Simulation summary

Q: What does r2SCAN give for Sr2Rh3Ga intermetallic (R-3m)?
A: The root-mean-square band velocity at EF is 5.15 10⁵ m/s, the ħω_p,a is 3.68 eV, the ħω_p,b is 3.68 eV and the Drude plasma frequency for E ∥ c is 4.04 eV.

Task: estimate the r2SCAN result for Pt3Au2 (R-3m).
Answer: root-mean-square band velocity at EF 5.06 10⁵ m/s, ħω_p,a 7.12 eV, ħω_p,b 7.12 eV and Drude plasma frequency for E ∥ c 5.81 eV

Q: What does r2SCAN give for La2IrGa intermetallic (P21/m)?
A: The root-mean-square band velocity at EF is 3.56 10⁵ m/s, the ħω_p,a is 2.80 eV, the ħω_p,b is 3.90 eV and the Drude plasma frequency for E ∥ c is 2.73 eV.

Q: What does r2SCAN give for Ta2Be intermetallic (I4/mcm)?
A: The root-mean-square band velocity at EF is 4.17 10⁵ m/s, the ħω_p,a is 3.83 eV, the ħω_p,b is 3.83 eV and the Drude plasma frequency for E ∥ c is 4.82 eV.

Q: What does r2SCAN give for Ba3Pb2BiO9 (barium lead bismuth oxide) (P-1)?
A: The root-mean-square band velocity at EF is 8.69 10⁵ m/s, the ħω_p,a is 2.88 eV, the ħω_p,b is 3.01 eV and the Drude plasma frequency for E ∥ c is 2.69 eV.

Task: estimate the r2SCAN result for Ta5Ge3 (tantalum germanide) (I4/mcm).
Answer: root-mean-square band velocity at EF 3.02 10⁵ m/s, ħω_p,a 2.20 eV, ħω_p,b 2.20 eV and Drude plasma frequency for E ∥ c 2.81 eV

Task: estimate the r2SCAN result for SrRh3As2 (C2/m).
Answer: root-mean-square band velocity at EF 2.85 10⁵ m/s, ħω_p,a 2.22 eV, ħω_p,b 3.06 eV and Drude plasma frequency for E ∥ c 1.46 eV

Task: estimate the r2SCAN result for tetragonal pentavanadium trisilicide.
Answer: root-mean-square band velocity at EF 1.92 10⁵ m/s, ħω_p,a 1.89 eV, ħω_p,b 1.89 eV and Drude plasma frequency for E ∥ c 2.19 eV

Task: estimate the r2SCAN result for CaNiIn2 intermetallic (Cmcm).
Answer: root-mean-square band velocity at EF 6.10 10⁵ m/s, ħω_p,a 4.63 eV, ħω_p,b 3.71 eV and Drude plasma frequency for E ∥ c 5.24 eV

Task: estimate the r2SCAN result for Ca3Hg intermetallic (Pnma).
Answer: root-mean-square band velocity at EF 3.58 10⁵ m/s, ħω_p,a 2.11 eV, ħω_p,b 2.11 eV and Drude plasma frequency for E ∥ c 2.10 eV

Q: What does r2SCAN give for Ba4O3 (barium oxide) (R-3m)?
A: The root-mean-square band velocity at EF is 3.68 10⁵ m/s, the ħω_p,a is 2.66 eV, the ħω_p,b is 2.66 eV, the Drude plasma frequency for E ∥ c is 1.66 eV and the in-plane ⟨ωp⟩ (r2SCAN) is 2.66 eV.

Task: estimate the r2SCAN result for Nb2Ru3Zn intermetallic (P-3m1).
Answer: root-mean-square band velocity at EF 4.30 10⁵ m/s, ħω_p,a 2.34 eV, ħω_p,b 2.34 eV and Drude plasma frequency for E ∥ c 2.45 eV

Q: What does r2SCAN give for Sr2CuGa (R3m)?
A: The root-mean-square band velocity at EF is 4.85 10⁵ m/s, the ħω_p,a is 3.34 eV, the ħω_p,b is 3.34 eV and the Drude plasma frequency for E ∥ c is 2.87 eV.

Q: What does r2SCAN give for Mg2Zn3Al intermetallic (R-3m)?
A: The root-mean-square band velocity at EF is 9.49 10⁵ m/s.

Task: estimate the r2SCAN result for Sc2CSb (P63/mmc).
Answer: root-mean-square band velocity at EF 7.28 10⁵ m/s

Task: estimate the r2SCAN result for BaMg5Al2 intermetallic (Immm).
Answer: root-mean-square band velocity at EF 6.63 10⁵ m/s, ħω_p,a 4.29 eV, ħω_p,b 4.24 eV and Drude plasma frequency for E ∥ c 4.03 eV

Task: estimate the r2SCAN result for Zr3Nb2Ge3 (P63/mcm).
Answer: root-mean-square band velocity at EF 2.94 10⁵ m/s, ħω_p,a 2.04 eV, ħω_p,b 2.04 eV and Drude plasma frequency for E ∥ c 3.46 eV

Q: What does r2SCAN give for CuAl intermetallic (Pm-3m)?
A: The root-mean-square band velocity at EF is 9.93 10⁵ m/s, the ħω_p,a is 7.30 eV, the ħω_p,b is 7.30 eV and the Drude plasma frequency for E ∥ c is 7.30 eV.

Task: estimate the r2SCAN result for TaGa intermetallic (Cmcm).
Answer: root-mean-square band velocity at EF 5.74 10⁵ m/s, ħω_p,a 3.03 eV, ħω_p,b 3.47 eV and Drude plasma frequency for E ∥ c 3.59 eV

Task: estimate the r2SCAN result for AuSb (Fm-3m).
Answer: root-mean-square band velocity at EF 13.79 10⁵ m/s, ħω_p,a 9.98 eV, ħω_p,b 9.98 eV and Drude plasma frequency for E ∥ c 9.98 eV

Task: estimate the r2SCAN result for trigonal iridium ditelluride.
Answer: root-mean-square band velocity at EF 6.48 10⁵ m/s, ħω_p,a 5.49 eV, ħω_p,b 5.49 eV and Drude plasma frequency for E ∥ c 4.04 eV

Task: estimate the r2SCAN result for NbPt2 intermetallic (Immm).
Answer: root-mean-square band velocity at EF 6.75 10⁵ m/s, ħω_p,a 8.42 eV, ħω_p,b 5.92 eV and Drude plasma frequency for E ∥ c 3.78 eV

Q: What does r2SCAN give for LiMg2Ag2 intermetallic (Cmcm)?
A: The root-mean-square band velocity at EF is 10.58 10⁵ m/s, the ħω_p,a is 7.29 eV, the ħω_p,b is 6.76 eV and the Drude plasma frequency for E ∥ c is 7.48 eV.

Task: estimate the r2SCAN result for AuCd-type MoIr.
Answer: root-mean-square band velocity at EF 6.38 10⁵ m/s, ħω_p,a 6.63 eV, ħω_p,b 7.34 eV and Drude plasma frequency for E ∥ c 6.56 eV